Calculated properties

1. RuTa₃S₆ [P6₃22, #182]: r2SCAN N(EF) 0.36 per eV per atom